DFT results

monoclinic hafnium(IV) oxide in P21/c, point defect Mo_Hf, net spin moment: 1 μB for charge +1, 2 μB for charge 0
functional: DFT-r2SCAN
remark: such values missed their lab check
relaxation energy (charge +1, from the geometry of charge 0): 0.89 eV
Huang Rhys factor (charge +1, from the geometry of charge 0): 18
effective phonon energy (charge +1, along the +1/0 configuration coordinate): 41 meV
relaxation energy (charge 0, from the geometry of charge +1): 0.95 eV
Huang Rhys factor (charge 0, from the geometry of charge +1): 20
effective phonon energy (charge 0, along the +1/0 configuration coordinate): 41 meV